Simulation summary

| crystal | symmetry | case | theory | remark | result |
|---|---|---|---|---|---|
| InGaZnO4 quenched into the amorphous state at 3 K ps⁻¹ | - | Zn atom (neighbours O at 1.93, 1.98, 2.05 and 2.20 Å; nearest metal Ga at 2.78 Å; 1.87 Å from the defect) at an O vacancy (charge +1; the missing O was bonded to 1 In, 1 Ga and 2 Zn; nearest metals Zn at 1.9 Å, Ga at 2.0 Å, In at 2.5 Å, Zn at 2.9 Å and Ga at 3.7 Å) | r²SCAN | not checked against measurements; a learned potential made the glass; the isotropic part lacks core polarization; this form is never the stable one in HSE06 | isotropic HFCC of ⁶⁷Zn 33.1 MHz; smallest-magnitude principal value of the ⁶⁷Zn hyperfine tensor 25.2 MHz; principal ⁶⁷Zn hyperfine coupling constant of intermediate magnitude 31.3 MHz; ⁶⁷Zn HFC tensor principal value of greatest magnitude 42.8 MHz |
| m-hafnium dioxide | - | Hg_Hf, net magnetization 1 μB (q = -1), 0 μB (q = -2) | DD-r2SCAN + one-dimensional multiphonon theory with HSE06 coupling | the host also self-traps holes; other routes probably dominate; near or past the s-wave limit, so it only shows fast capture; depends on where the coupling is taken; such values missed their lab check badly, and real capture can be far faster | σp (direct multiphonon, 300 K, q = -2) 1.2e-17 cm² |
| gaseous WF5(OH) | - | name: pentafluoro(hydroxo)tungsten | ωB97M-V without VV10//ωB97X-D3(BJ) | - | electric dipole moment 3.36 D |
| SiO2 (amorphous, 4.1 surface OH per nm²) | - | Zr atom (in C12H34N4Zr; bonded to 4 N, and to O of the surface) of reacted Zr(NEtMe)4 (turned into C12H34N4Zr (with H2 from the slab, on O)), θ = 0.69 nm⁻² | HSE06 ΔSCF on r2SCAN+rVV10 geometries | its lab check passed, but had no case like this; one small patch, and a learned potential made the glass; the surface is metastable, as it has a lower form; its calibration, in a metal, may not carry over; other products may be lower; less sure for a transition metal in a compound | Zr 3d5/2 BE (vs. E_vac of the adsorbate-free surface, one-point calibration to experiment) 187.06 eV |
| RuAl | Pm-3m | in hydrostatic tension | r²SCAN | run without spin, though a magnetic state lies lower at the highest stress; past the first instability in r2SCAN | mean stress σm in hydrostatic tension at 12% mean normal strain 35.3 GPa; mean stress σm in hydrostatic tension at 14% mean normal strain 36.1 GPa; mean stress σm in hydrostatic tension at 16% mean normal strain 36.2 GPa; mean stress σm in hydrostatic tension at 18% mean normal strain 35.8 GPa; mean stress σm in hydrostatic tension at 20% mean normal strain 34.9 GPa |
| hydroxylated α-Al2O3(0001), with 15.3 bridging OH per nm² | - | reaction O-H* + Si2Cl6 → O-Si(SiCl3)Cl2* + HCl (first ligand exchange; SiCl3 = trichlorosilyl), 1.37 nm² cell | rev-vdW-DF2//r2SCAN+rVV10 | r2SCAN+rVV10 missed its lab check on barriers; a more strongly bound state lies off this path | barrier height referenced to the adsorbed state 0.70 eV; overall barrier height, largest energy difference between any state and a later, higher one, counting desorption 0.70 eV |
| clean W(110) | - | tetrakis(dimethylamido)zirconium adsorbed on a full inhibitor layer of bis(dimethylamino)dimethylsilane (bound by SiMe2(NMe2)2 → SiC4H12N* + C2H6N*; 1.3 per nm²), surface cell area 1.48 nm² | transition-state theory on optB88-vdW//r2SCAN+rVV10 | not checked against measurements; with estimated vibrations | molecular desorption activation energy from the local Arrhenius slope at 250 °C 0.85 eV; log10 of the first-order rate constant for molecular desorption in s⁻¹ at 150 °C 8.8; log10 of the first-order rate constant for molecular desorption in s⁻¹ at 250 °C 10.8; log10 of the first-order rate constant for molecular desorption in s⁻¹ at 350 °C 12.1 |
| the gas-phase ion-pair formation e⁻ + SiH3(NEtMe) → SiH3⁻ + NEtMe⁺ (rearranged) + e⁻ | - | - | CCSD(T)//ωB97X-D3(BJ) | not checked against measurements | 0 K thermochemical limit for the reaction 7.65 eV |
| rutile-phase TiO2 containing 2 Al in place of Ti and 1 vacant O site per 8 formula units | - | lowest-energy configuration found, (110) film epitaxially strained to MoO2, space group P1, axes of the ideal rutile cell with a ≤ b | PBEsol | the same calculation in PBEsol on the r2SCAN+rVV10 structure missed its lab check | ε∞,aa 5.22; high-frequency dielectric constant along b 5.20; high-frequency dielectric constant along c 6.40 |
| HI decomposition (HI* → H* + I*) over O-modified Mo(110) with 10.7 O adatoms per nm² | - | supercell area of 1.12 nm² | harmonic transition-state theory on RPBE//rev-vdW-DF2 | the layer has a lower arrangement that the search missed; any barrier to entering the layer is left out; the saddle is mainly another motion than the bond's breaking | log₁₀ of the reaction probability per gas-surface collision at 300 °C, without blocking by the layer -3.9 |
| monoclinic (P21/c) HfO2 with Lu on 6.25% of the cation sites and Ta on 6.25% of the cation sites | - | stress-free, one quasi-random Hf28Lu2Ta2O64 cell | r²SCAN | not checked against measurements | average ion-clamped dielectric constant ε∞ 4.58 |
| zirconium–palladium neutral-atom pair in isolation | - | lowest electronic state found, relative to the separated-atom limit | scalar-relativistic MP2 | not checked against measurements | potential energy of interaction with the atoms 1.5 Å apart 13.48 eV; potential energy of interaction with the atoms 1.6 Å apart 6.404 eV; potential energy of interaction with the atoms 1.8 Å apart -0.575 eV; potential energy of interaction with the atoms 2 Å apart -3.023 eV |
| process AsO2I(g) + e⁻ → AsOI(g) + O⁺(g) + 2e⁻ | - | - | CCSD(T)//ωB97X-D3(BJ) | not checked against measurements | 0 K thermochemical limit for the reaction 16.59 eV |
| cubic RuTi | Pm-3m | Cu_Ti | r²SCAN | not checked against measurements; may not be converged with the cell's size | solution energy of Cu relative to bulk Cu and bulk Ti 2.01 eV |
| one H2S molecule on free-standing graphene with a six-atom hole (one ring) whose 6 rim atoms are replaced by N | - | in its physisorption well on the way out | r2SCAN+rVV10 | the molecule can also react with the sheet | longest S-H bond length in the molecule 1.343 Å; max. atomic displacement (sheet) 0.03 angstrom; total spin moment Ms 0.00 Bohr magnetons |
| gas-phase dissociative ionization e⁻ + ZnEt(SH) → Zn(SH)⁺ + C2H5 + 2 e⁻ | - | - | ωB97M-V//ωB97X-D3(BJ) | not checked against measurements | 0 K thermochemical limit for the reaction 10.99 eV |
| the reaction SiF2CH3* → SiFCH3* + F* on Si-terminated CoSi2(111) | - | - | r2SCAN+rVV10//rev-vdW-DF2 | the same calculation in rev-vdW-DF2 missed its lab check | activation barrier relative to the adsorbed reactant 0.46 eV |
| RhCl(PF3)2 adsorbed on the Rh(111) surface precovered with 12.7 × 10^14 H atoms/cm² | - | supercell area of 1.57 nm² | rev-vdW-DF2 | - | net Bader charge of the adsorbate -0.21 e; work function shift upon adsorption 0.15 eV; highest unscaled harmonic adsorbate frequency ω_max 852 cm⁻¹ |
| β-phase Si3N4(0001) covered by 6.0 OH and 6.0 NH per nm² | - | reaction O-H* + Mo(NMe2)4 → O-Mo(NMe2)3* + HNMe2 (Mo(NMe2)4 = tetrakis(dimethylamido)molybdenum), surface cell area 1.50 nm² | rev-vdW-DF2//r2SCAN+rVV10 | r2SCAN+rVV10 missed its lab check on barriers; from a constrained structure, not a true saddle; the slab has a lower form | surface reaction barrier starting from the adsorbed state 0.62 eV; apparent barrier (transition state vs. separated reactants) -0.18 eV |
| SiH2I on Si-terminated h-MoSi2(10-11) | - | - | optB88-vdW//rev-vdW-DF2 | the same calculation in rev-vdW-DF2 missed its lab check; the surface itself rearranges; some starts fell apart, so it may be short-lived | formation energy relative to SiH4(g), HI(g) and H2(g) -1.67 eV |
| gas-phase dissociative ionization e⁻ + disilazane → SiH3NH + SiH3⁺ + 2 e⁻ | - | - | CCSD(T)//ωB97X-D3(BJ) | not checked against measurements | 0 K thermochemical limit for the reaction 12.74 eV |
| gas-phase reaction POCl3 → POCl2 + Cl | - | - | a collision-limit estimate on ωB97M-V//PBE0-D3(BJ) | not checked against measurements | upper-bound log10 k(p→∞) at 200 °C, with k in s⁻¹ -22.2; upper-bound log10 k(p→∞) at 300 °C, with k in s⁻¹ -15.2; upper-bound log10 k(p→∞) at 400 °C, with k in s⁻¹ -10.3 |
| the gas-phase dissociative ionization e⁻ + TiCl3(NEtMe) → TiCl2(NEtMe) + Cl⁺ + 2 e⁻ | - | - | B2GP-PLYP-D3(BJ)//ωB97X-D3(BJ) | not checked against measurements | 0 K thermochemical limit for the reaction 17.25 eV |
| Al3Sc | Pm-3m | neutral Al vacancy, removed Al referred to the pure element | RPBE on rescaled r2SCAN geometries | not checked against measurements | energy of formation 1.36 eV |